First-principles data

compound	space group	system	method	net moment [μB/atom]
Au2MnSn6 (110)	Immm	11.1 Å thick	HSE06	0.4
NiCu5	P-3m1	(11-20) surface, 6.3 Å film	PBEsol	0.0